First-principles data

r2SCAN+rVV10 gives In4Ge4Si4AsP3 (space group P2_1) a formation energy per atom of -0.15 eV/atom.
GGA-PBEsol predicts that scandium orthoaluminate (ScAlO3) (space group Pbcn) has a formation energy per atom of -3.30 eV/atom.
r²SCAN gives Ca4HfN4 (space group P-1) a formation energy per atom of -1.35 eV/atom.
HSEsol predicts that Sr3Ca2YAlSn5O18 (space group P2_1/m) has a formation energy per atom of -2.50 eV/atom.
r²SCAN predicts that Zn2InAl3O8 (space group R-3m) has a formation energy per atom of -2.57 eV/atom.
HSE06+D3 gives RaSnS3 (space group Pnma) a formation energy per atom of -1.32 eV/atom.
optB86b-vdW predicts that HfGeSi (space group Cmcm) has a formation energy per atom of -0.54 eV/atom.
r2SCAN+rVV10 gives CsLaIn4I8 (space group P1) a formation energy per atom of -1.03 eV/atom.